Computed values

With MACE-MPA-0 (machine-learned potential), we obtain for Hf2CoGe2 (P4/mbm) a Voigt–Reuss–Hill shear modulus of 59.46 GPa, a Hill-averaged Young's modulus of 157.2 GPa, an elastic stiffness constant C11 of 162.2 GPa, an elastic stiffness constant C12 of 135.1 GPa, an elastic stiffness constant C13 of 129.2 GPa and an elastic stiffness constant C33 of 233.5 GPa. With PBEsol+DMFT, we obtain for a neutral missing Sn atom (VSn) in K2CoSnO4 (I-4) (32-site supercell) a maximum PM-phase persistent d-shell moment of 3.679 μ_B and a maximum instantaneous local moment of a d shell of 3.718 μ_B. As measured, Ag (Fm-3m) has a mean surface energy of 1.14 J/m² (crystal-vapor). Calculations on the (311) facet of silver (Fm-3m) (8.6 Å slab) with EAM (force field) yield a surface energy per unit area of 0.8 J m-2. Calculations on TiTaRuAl5 (P4/mmm) with HSE06 yield a density of states within about 0.4 eV of the Fermi energy of 0.491 states/eV per atom. Calculations on CaMgC3 (Pmn21) with HSE06 yield a density of 2.283 g/cc, a ⟨dNN⟩ of 1.707 Å, a unit cell dimension a of 3.952 Å, a b-axis lattice constant of 5.729 Å, a lattice parameter c of 6.452 Å and a mean separation ⟨d⟩ between magnesium and its 5 closest neighbors of 2.420 Å. With optB88-vdW, we obtain for the (110) facet of Ti2Pd2GaBi (I-42d) (6.5 Å slab) a workfunction of 4.2 eV. Calculations on the (10-10) facet of Mg2RhAl3 (P63/mmc) (9.1 Å slab) with HSE06 (remark: doubtful) yield a density of states within about 0.2 eV of the Fermi energy of 0.359 states/eV per atom. With PBEsol, we obtain for Ba2Cu4Zn5 (C2/m) a lowest q = 0 optical phonon frequency ν_opt (minus sign if imaginary) of 53.38 cm^-1. With r2SCAN+rVV10, we obtain for a neutral W-on-Mo antisite in WMoRu5Co (Amm2) (32-atom cell) a density of states within about 0.4 eV of the Fermi energy of 0.859 states/eV per atom. With PBEsol, we obtain for CdSn2Te3 (I4/mmm) a density of states within about 0.2 eV of the Fermi energy of 0.200 states/eV per atom. With r2SCAN, we obtain for a neutral interstitial N atom (N_i) in ordered Sr0.25Ca0.75Zn2 (Cm) (36-site supercell) a maximum host-atom displacement of 0.361 Å. Calculations on BaMgO2 (P4/nmm) with PBEsol yield a mean atomic volume of 15 Å³ per atom. Calculations on the (110) facet of Mg2NiAg (Fm-3m) (4.5 Å slab) with r2SCAN yield a density of states within about 0.2 eV of the Fermi energy of 0.554 states/eV per atom. With LDA, we obtain for a neutral Sn-on-Ge antisite defect (SnGe) (next to 4 Si) in SnSi5Ge6 (P2) (24-site supercell) a calculated widest DOS gap near the Fermi level EF of 0.260 eV and a calculated occupied-unoccupied gap of 0.260 eV. Calculations on MgZr6Sn (P-6m2) with LDA yield a density of states within about 0.4 eV of the Fermi energy of 0.945 states/eV per atom. With BEEF-vdW, we obtain for a neutral missing Co atom (VCo) (next to 10 Co and 2 Ta) in TaCo8 (I4/mmm) (27-site supercell) a density of states within about 0.4 eV of the Fermi energy of 1.168 states/eV per atom, a degree of spin polarisation around EF of -64.75 %, a M_tot per cell of 29.97 μ_B and a maximum site-projected spin moment of 1.535 μ_B. Calculations on the (110) facet of ordered CdS0.75Se0.25 (Pmn21) (10.9 Å slab) with WC yield a valence band maximum below the vacuum level of 6.0 eV. Calculations on Pd-site Ag (AgPd) (4-fold site) in LaPd2Al2 (P4/nmm) (substitution level 1/16) with HISS yield a density of states within about 0.4 eV of the Fermi energy of 0.573 states/eV per atom. With PBEsol, we obtain for the (11-20) facet of RbCoBiCl6 (P312) (10.0 Å slab) a valence band maximum below the vacuum level of 5.4 eV. Calculations on MnPt2Se6 (C2/m) with PBEsol+U+SOC yield a maximum site-projected spin moment of 3.904 μ_B and a maximum magnitude of the site-projected orbital moment of 0.014 μ_B. Calculations on a neutral missing Al atom (VAl) (site 4 of 5) in Ga2Al5PAs6 (Cm) (28-site supercell) with PBEsol (remark: doubtful) yield a M_tot per cell of 0.318 μ_B and a maximum site-projected spin moment of 0.072 μ_B. With r2SCAN, we obtain for Al-site Ga (GaAl) in Sc2Al (P63/mmc) (substitution level 1/12) an energy of substitution of -0.5 eV. Calculations on the (100) surface of Mg3Y2Co2 (Cmmm) (5.6 Å film) with PBEsol yield a workfunction of 3.5 eV. Calculations on a neutral interstitial H atom (H_i) in YPt2Cu (P4/mmm) (32-atom supercell, referenced to the pure elements) with r2SCAN+D3(BJ) (remark: doubtful) yield a ΔEf of 0.6 eV. With PBEsol, we obtain for a neutral Sr-on-Ag antisite defect (SrAg) (site 3 of 3) in SrAg6As2 (P4/mmm) (36-atom supercell, referenced to the pure elements) a ΔEf of -0.3 eV. With r2SCAN+SOC, we obtain for YCuSi (P-6m2) a calculated Eg of 0.0 eV. With r2SCAN, we obtain for a neutral Au-on-Pd antisite defect (AuPd) in Pd2AuSn (P4/mmm) (32-site supercell) an average displacement of first-nearest-neighbor atoms away from the defect site of 0.020 Å and a maximum host-atom displacement of 0.079 Å. Calculations on LaIrAuGa2 (P4/nmm) with MACE-MPA-0 (machine-learned potential) yield a formation enthalpy of -0.7 eV per atom. With HSE06, we obtain for the (100) facet of YScSb (P4/nmm) (10.7 Å slab) (remark: doubtful: it includes the strain energy of another functional's geometry) a surface energy per unit area of 1.2 J m-2. Calculations on the (100) facet of Pd8GaTe2 (P-1) (8.1 Å slab) with PBEsol yield a calculated Eg of 0.0 eV. With DD-r2SCANH, we obtain for In4Al4As3Sb5 (Fmm2) a calculated widest DOS gap near the Fermi level EF of 1.038 eV and a calculated occupied-unoccupied gap of 1.038 eV. Calculations on Si-site Sb (SbSi) (site 1 of 2) in NbMoSi2C4 (P3m1) (substitution level 1/8) with BEEF-vdW yield an energy of substitution of 2.8 eV.